According to PBEsol ΔSCF on r2SCAN+rVV10 geometries, a surface Hf atom (bonded to 6 O, and to Cl of the adsorbate; 1.1 Å below the adsorbate-free surface's top heavy atom) beside the adsorbed product of the step O-H* + Si2Cl6 → O-Si(SiCl3)Cl2* + HCl (SiCl3 = trichlorosilyl) on hydroxylated monoclinic HfO<sub>2</sub>(001) surface (7.6 bridging OH/nm²) (at a coverage of 0.95/nm²) (remark: its lab check passed, but had no case like this; the product may have lower forms; less sure for a transition metal in a compound) has a ΔE<sub>B</sub>(Hf 4f7/2) relative to the substrate line of -0.10 eV.